DFT results

orthorhombic Mg2HgTe3 [Imm2] (temperature: 600, bands: hse06, carriers: holes, doping: 19) was studied in AMSET without the carriers' screening of phonons (r2SCAN's bands fitted to HSE06's, with spin-orbit coupling), where its hole mobility at 600 K (AMSET) equals 9 cm²/Vs, its AMSET hole mobility along the second-best axis at 600 K equals 8 cm²/Vs, its relative contribution of polar optical phonons to hole scattering in the pure crystal at 600 K equals 96 %, its 1/τ_POP (holes, pure crystal, 600 K) equals 241.0 per ps, its hole mobility at p = 10¹⁹ cm⁻³ and 600 K (AMSET) equals 9 cm²/Vs and its AMSET electrical conductivity at 600 K for a hole concentration of 10¹⁹ cm⁻³ equals 14 S/cm.
ThRu3C [Pm-3m] was studied in r2SCAN meta-GGA, where its intraband plasma energy at the r2SCAN level equals 4.79 eV, its electrical resistivity of a square nanowire 8 nm wide at room temperature (r2SCAN) equals 34.0 uOhm cm, its ρph(77 K) from Ziman's resistivity formula equals 1.70 uOhm cm, its Drude relaxation time at room temperature (r2SCAN) equals 18.5 fs, its r2SCAN phonon-limited TCR at room temperature equals 0.368 % per K and its ratio of the largest to the smallest principal resistivity calculated with r2SCAN equals 1.00.
orthorhombic Sc5Si2Te [Cmcm] was studied in r2SCAN+rVV10, where its formation energy per atom equals -0.89 eV/atom.
Within r2SCAN meta-GGA, Bi2Te3-type In2Te3 is found to have a current spin polarization (I_maj − I_min)/(I_maj + I_min) of 0.00 %, a minimum plasma frequency over all directions of 2.49 eV, a maximum plasma frequency over all directions of 3.37 eV, a ρλ figure of merit of 43.7 10⁻¹⁶ Ω m², a resistivity times electron mean free path along the axis where the product is smallest of 29.7 10⁻¹⁶ Ω m² and a product of bulk resistivity and mean free path along the least favourable axis of 57.1 10⁻¹⁶ Ω m².
cubic Dy6Mn23 [Fm-3m] was studied in r2SCAN meta-GGA, where its crystallographic density Dx equals 7.23 g/cm3, its energy above the convex hull of competing phases equals -36 meV per atom and its Fermi-level density of states equals 0.43 per eV per atom.
orthorhombic Ca3Ga2Si2 [Immm] was studied in r2SCAN with spin-orbit coupling, where its electronic band gap (r2SCAN meta-GGA, SOC included) equals 0.00 eV.
Within G₀W₀@r2SCAN (with r2SCAN's spin-orbit coupling added), hexagonal SrBi2O(BO3)2 [P63/m] is found to have a theoretical min. direct gap (G0W0, incl. SOC) of 3.97 eV and a theoretical G₀W₀+SOC gap difference Eg(direct) − Eg(fundamental) of 0.00 eV.
orthorhombic Sn7GeO16 [Immm] (temperature: 300, mass of: Ge, mass: 28.1) was studied in Boltzmann equation in r2SCAN, with Ge's mass set to 28.1, where its relative weight of four-phonon processes in the scattering of heat-conducting phonons at room temperature after changing the mass of one atomic species (r2SCAN Boltzmann transport) equals 3.0 %, its phonon MFP at 50% κL accumulation at room temperature from the r2SCAN BTE with the atomic mass of one element modified equals 87.6 nm, its a-axis lattice thermal conductivity κ_lat at room temperature with mass substitution on one element (r2SCAN, phonon BTE) equals 25.66 W m⁻¹ K⁻¹, its κl,b (300 K, BTE, r2SCAN, mass substitution on one element) equals 23.86 W m⁻¹ K⁻¹ and its r²SCAN Boltzmann transport lattice thermal conductivity κ_lat along c at room temperature with an artificial mass for one element equals 26.60 W m⁻¹ K⁻¹.
Within r2SCAN meta-GGA, Ca4Ta2O9 [P-3c1] is found to have a modulus of elasticity in shear of 57 GPa and an elastic modulus (E) of 148 GPa.
tetragonal Pd5B3 [I4/mcm] was studied in r2SCAN meta-GGA, where its formation energy per atom equals -0.02 eV/atom.
triclinic CaGeO3 [P-1] was studied in HSE06 hybrid DFT, where its theoretical direct gap Eg^dir equals 5.17 eV.
The (001) surface of Ra2Ge [Pnma] was studied in r2SCAN meta-GGA, where its electron work function equals 2.19 eV.